Simulation summary

Compound  Symmetry  Case  Method  Remark  Result
tetragonal SrGa2Al6  P4/mmm  neutral aluminum-on-gallium antisite defect, 36-site supercell  DFT (r2SCAN)  -  near-Fermi-level density of states (DOS, window half-width ≈ 0.4 eV) 0.393 states/eV per atom
tetragonal FeNiAl2  P4/mmm  gold at the nickel position, on 1 of 8 sublattice sites  DFT-PBEsol  -  near-Fermi-level density of states (DOS, window half-width ≈ 0.4 eV) 0.596 states/eV per atom
Nb7Mo5  Cmmm  Ti substituting for Mo (next to 4 Mo and 4 Nb), 1 in 10  DFT-PBEsol  -  near-Fermi-level density of states (DOS, window half-width ≈ 0.4 eV) 0.935 states/eV per atom
orthorhombic CsGaP  Immm  -  BEEF-vdW  -  near-Fermi-level density of states (DOS, window half-width ≈ 0.4 eV) 0.214 states/eV per atom
tetragonal YAu2GaAl  P4/nmm  neutral yttrium-site vacancy, 30-site supercell  DFT-PBEsol  -  near-Fermi-level density of states (DOS, window half-width ≈ 0.4 eV) 0.451 states/eV per atom
cubic VIn4  Im-3m  -  DFT-PBEsol  -  near-Fermi-level density of states (DOS, window half-width ≈ 0.4 eV) 0.764 states/eV per atom; DOS spin polarization near EF -29.18 %; largest on-site spin moment 0.777 μB
monoclinic Ac4CoCl5  C2/m  neutral interstitial actinium, 30-site supercell  DFT (r2SCAN)  doubtful: the cells may be in different spin or electronic states, so their differences needn't come from the stated change  near-Fermi-level density of states (DOS, window half-width ≈ 0.4 eV) 0.392 states/eV per atom
hexagonal La5Sb3Br  P63/mcm  neutral interstitial hydrogen, 36-site supercell  DFT (r2SCAN)  -  near-Fermi-level density of states (DOS, window half-width ≈ 0.4 eV) 0.687 states/eV per atom
orthorhombic ordered Ta0.5Nb0.5Zn3  Pmm2  -  DFT-PBEsol  -  near-Fermi-level density of states (DOS, window half-width ≈ 0.4 eV) 0.537 states/eV per atom; mixing energy relative to TaZn3 and NbZn3 in the P-6m2 structure 1.159 meV per atom
tetragonal SrPd2Au4  I4/mmm  neutral strontium-site vacancy, 28-site supercell  r2SCAN+SOC  -  near-Fermi-level density of states (DOS, window half-width ≈ 0.4 eV) 0.428 states/eV per atom
hexagonal Zr5Sn3Si  P63/mcm  arsenic at the silicon position, on 1 of 4 sublattice sites  vdW-DF3-opt1  -  near-Fermi-level density of states (DOS, window half-width ≈ 0.4 eV) 0.588 states/eV per atom
rhombohedral In3Se2S2  R3m  neutral sulfur-site vacancy (site 1 of 2), 28-site supercell  vdW-DF2  -  near-Fermi-level density of states (DOS, window half-width ≈ 0.4 eV) 0.229 states/eV per atom
rhombohedral TiAl3  R-3m  -  AM05  -  near-Fermi-level density of states (DOS, window half-width ≈ 0.4 eV) 0.567 states/eV per atom
orthorhombic Ti3Rh2NiGaAl2  Amm2  niobium at the titanium position (site 1 of 2), doped with 11.1% niobium  DFT (LDA)  -  near-Fermi-level density of states (DOS, window half-width ≈ 0.4 eV) 0.594 states/eV per atom
CoPdNi  P3m1  Au substituting for Pd (site 1 of 4), 25% Au  BEEF-vdW  -  near-Fermi-level density of states (DOS, window half-width ≈ 0.4 eV) 1.221 states/eV per atom; DOS spin polarization near EF -65.27 %; largest on-site spin moment 1.820 μB
monoclinic AgAu3Sn  C2/c  -  SG4  -  near-Fermi-level density of states (DOS, window half-width ≈ 0.4 eV) 0.280 states/eV per atom
tetragonal Sc2GeSe  P4/mmm  -  DFT-PBEsol  -  near-Fermi-level density of states (DOS, window half-width ≈ 0.4 eV) 0.285 states/eV per atom; VRH shear modulus G 46.84 GPa; Hill Young's modulus EH 119.3 GPa; Poisson's ratio from the Hill-averaged bulk and shear moduli 0.273; polycrystalline longitudinal elastic wave velocity vl 5.457 km s⁻¹; polycrystalline transverse sound velocity 3.048 km s⁻¹
Au7Zn2Ga2  Imm2  -  BEEF-vdW  -  near-Fermi-level density of states (DOS, window half-width ≈ 0.4 eV) 0.285 states/eV per atom
monoclinic IrAg2Zn5  C2/m  iron at the iridium position, on 1 of 4 sublattice sites  r2SCAN+rVV10  -  near-Fermi-level density of states (DOS, window half-width ≈ 0.4 eV) 0.287 states/eV per atom; DOS spin polarization near EF -1.76 %; largest on-site spin moment 2.727 μB
orthorhombic Sc5Co2Ag  Fmmm  neutral silver-site vacancy, 32-site supercell  DFT (r2SCAN)  -  near-Fermi-level density of states (DOS, window half-width ≈ 0.4 eV) 0.958 states/eV per atom
hexagonal Ca2VIr3  P63/mmc  -  AM05  -  near-Fermi-level density of states (DOS, window half-width ≈ 0.4 eV) 0.733 states/eV per atom
monoclinic ZrV7C4S4  C2/m  dopants on nearby sites  DFT-PBEsol  -  near-Fermi-level density of states (DOS, window half-width ≈ 0.4 eV) 0.666 states/eV per atom; pair binding energy (negative = bound) -0.136 eV
tetragonal Zr4IrGa  P4/mcc  neutral zirconium-on-iridium antisite defect, 24-site supercell  hybrid DFT (HSE06)  -  near-Fermi-level density of states (DOS, window half-width ≈ 0.4 eV) 0.901 states/eV per atom
orthorhombic Hf5ZrC3N3  Amm2  -  hybrid DFT (HSE06)  -  near-Fermi-level density of states (DOS, window half-width ≈ 0.4 eV) 0.181 states/eV per atom
PtPd3  I4/mmm  neutral C interstitial, 32-atom cell  hybrid DFT (HSE06)  -  near-Fermi-level density of states (DOS, window half-width ≈ 0.4 eV) 1.062 states/eV per atom
monoclinic ScZr4  C2/m  -  DFT (r2SCAN)  -  near-Fermi-level density of states (DOS, window half-width ≈ 0.4 eV) 1.383 states/eV per atom
inverse perovskite La3InO  -  neutral lanthanum-site vacancy, 40-site supercell  hybrid DFT (HSE06)  -  near-Fermi-level density of states (DOS, window half-width ≈ 0.4 eV) 0.468 states/eV per atom
hexagonal NbVN2  P-6m2  tin at the niobium position (site 2 of 2), on 1 of 12 sublattice sites  mBEEF  -  near-Fermi-level density of states (DOS, window half-width ≈ 0.4 eV) 0.330 states/eV per atom
LaRh3  C2/m  Pt substituting for Rh (site 3 of 3), 1 in 27  hybrid DFT (HSE06)  -  near-Fermi-level density of states (DOS, window half-width ≈ 0.4 eV) 0.640 states/eV per atom
tetragonal PdAu9Ag2  P4/mmm  neutral palladium-on-silver antisite defect, 24-site supercell  hybrid DFT (HSE06)  -  near-Fermi-level density of states (DOS, window half-width ≈ 0.4 eV) 0.248 states/eV per atom
tetragonal NiAl2O4  I41/amd  rhodium at the nickel position, on 1 of 4 sublattice sites  DFT (r2SCAN)  doubtful: the run may have ended in a false, metastable or unconverged electronic or spin state  near-Fermi-level density of states (DOS, window half-width ≈ 0.4 eV) 0.105 states/eV per atom
hexagonal ZrCuAl  P-6m2  (11-20) facet, 6.3 Å thin film  DFT (r2SCAN)  -  near-Fermi-level density of states (DOS, window half-width ≈ 0.4 eV) 0.815 states/eV per atom